Calculated properties

Compound & Space group & System & Theory & Highest power factor over relaxation time (300 K) [×10¹⁰ W/(m K² s)] & Highest power factor over relaxation time (600 K) [×10¹⁰ W/(m K² s)] & Highest power factor over relaxation time (900 K) [×10¹⁰ W/(m K² s)] \\
\hline
Bi2Te3 & R3m & holes & HSE06+SOC & 15 & 43 & 70 \\